| Crystal | System | Functional | Remark | Minimum log10 ratio of the uptake rate on Cu(111) to that on SiO2 at 150 °C | Minimum log10 ratio of the uptake rate on Cu(111) to that on SiO2 at 250 °C | Minimum log10 ratio of the uptake rate on Cu(111) to that on SiO2 at 350 °C | Upper limit of log10 of the uptake rate on Cu(111) over that on SiO2 at 150 °C | Upper limit of log10 of the uptake rate on Cu(111) over that on SiO2 at 250 °C | Upper limit of log10 of the uptake rate on Cu(111) over that on SiO2 at 350 °C |
|---|---|---|---|---|---|---|---|---|---|
| bare Cu(111) versus amorphous SiO2 with 4.1 OH per nm² | initial uptake of dichlorobis(cyclopentadienyl)hafnium after the inhibitor acetylacetone (enol) (100 Pa; a layer with a one-molecule gap in each cell wherever it stays), precursor at 10 Pa | transition-state theory on rev-vdW-DF2//r²SCAN+rVV10 (no better than guessing on published processes) | this method missed its lab check on sticking probabilities; first steps on ideal surfaces, not a film's selectivity; one patch of a glass that a learned potential made; the limits are for a further step that takes 1 s or no time; the reference surface relaxed to a lower form; the slab has a lower form; this approach missed its lab check on selectivity; uptake on Cu(111) is rough; uptake on SiO2 may be too low | -6.3 | -6.2 | -4.9 | 0.6 | 0.8 | 1.0 |